Computed values

Formula & Space group & Case & Method & Result \\
\hline
CrAlF6 & Fm-3m & lattice fixed to that of MoAlF6 & GGA-PBEsol & electron effective mass 1.32 m0 \\
rocksaline MgMoN2 & - & +1.5% equibiaxial strain in (0001) & GGA-PBEsol & hole eff. mass (directional harmonic avg.) 0.388 m0; elastic strain energy 8.868 meV/atom; average in-plane stress (σxx + σyy)/2 (tensile > 0) 9.893 GPa \\